Mn$_4$Fe$_3$S$_7$ [Pmmn] by r2SCAN → shear modulus 15 GPa, Young's modulus 37 GPa
ThScNi [Ima2] by r2SCAN → shear modulus 22 GPa, Young's modulus 59 GPa
SrCeEuYBi$_2$Au$_2$O$_{12}$ [P1] by r2SCAN → shear modulus 37 GPa, Young's modulus 98 GPa
rutile iridium oxide by PBEsol → shear modulus 106 GPa, Young's modulus 283 GPa
KBa$_5$Hf$_4$OsReO$_{18}$ [P2/m] by r2SCAN → shear modulus 108 GPa, Young's modulus 269 GPa
Cr$_2$GeO$_5$ [C2/c] by r2SCAN → shear modulus 114 GPa, Young's modulus 289 GPa
B6As [R-3m] by r2SCAN → shear modulus 184 GPa, Young's modulus 418 GPa
FeCoAl$_4$ [P4/mmm] by r2SCAN → shear modulus 110 GPa, Young's modulus 265 GPa
FeRuIrAl [P4mm] by r2SCAN → shear modulus 129 GPa, Young's modulus 330 GPa
α-tetraphosphorus pentasulfide by r2SCAN+rVV10 → shear modulus 8 GPa, Young's modulus 19 GPa
WRe$_3$C$_2$ [P6$_3$/mmc] by r2SCAN → shear modulus 256 GPa, Young's modulus 634 GPa
NbCrGe [P4/nmm] by r2SCAN → shear modulus 74 GPa, Young's modulus 192 GPa
CaLaNiN$_2$ [I4mm] by PBEsol → shear modulus 51 GPa, Young's modulus 131 GPa
TiTcO$_4$ [I4$_1$md] by r2SCAN → shear modulus 101 GPa, Young's modulus 266 GPa
CoAsO$_4$ [I4$_1$md] by r2SCAN+U → shear modulus 126 GPa, Young's modulus 323 GPa
SrPtF$_6$ [R$\bar{3}$m] by r2SCAN → shear modulus 25 GPa, Young's modulus 66 GPa
Ca$_9$Sn$_3$O [P$\bar{3}$m1] by r2SCAN → shear modulus 36 GPa, Young's modulus 84 GPa
NaMg$_2$AlS$_4$ [I$\bar{4}$] by r2SCAN+rVV10 → shear modulus 18 GPa, Young's modulus 48 GPa
ordered W$_{4.75}$Mo$_{0.25}$Si [Pmmm] by r2SCAN → shear modulus 135.3 GPa, Young's modulus 352 GPa
eta-manganese(II) nitride [I4/mmm] by r2SCAN → shear modulus 93 GPa, Young's modulus 228 GPa
MnFeAl$_4$ [P4/mmm] by r2SCAN → shear modulus 90 GPa, Young's modulus 215 GPa
PbSnSe$_3$ [Pnma] by r2SCAN+rVV10 → shear modulus 18 GPa, Young's modulus 44 GPa
FeAl$_{15}$C$_{12}$ [R3m] by r2SCAN → shear modulus 115 GPa, Young's modulus 281 GPa
antifluorite potassium hexachlororhenate [Fm$\bar{3}$m] by r2SCAN+rVV10 → shear modulus 11 GPa, Young's modulus 28 GPa
NaCuMnGeO$_4$ [I$\bar{4}$] by r2SCAN+U → shear modulus 24 GPa, Young's modulus 66 GPa
Ag$_2$MgSiS$_4$ [I$\bar{4}$2m] by r2SCAN → shear modulus 18 GPa, Young's modulus 49 GPa
CaY$_3$Co$_4$C$_4$ [P$\bar{4}$2m] by r2SCAN → shear modulus 65 GPa, Young's modulus 166 GPa
CoRh2F12 [R-3] by r2SCAN+U+rVV10 → shear modulus 17 GPa, Young's modulus 42 GPa
Ni$_5$Pd$_{30}$B$_4$ [I4/m] by PBEsol → shear modulus 57 GPa, Young's modulus 156 GPa
Rh4TcO8 [R-3m] by r2SCAN → shear modulus 19 GPa, Young's modulus 54 GPa
Ta$_{30}$Ir$_7$Cu$_3$ [Pmmm] by r2SCAN → shear modulus 113 GPa, Young's modulus 294 GPa
Ca$_3$CuNi$_2$N$_3$ [Cccm] by PBEsol → shear modulus 56 GPa, Young's modulus 145 GPa